Calculated properties

compound; symmetry; method; gravimetric H2 uptake in the first step [%]
intermetallic Sc5Ni2Bi; I4/mcm; DFT-r2SCAN; 0.37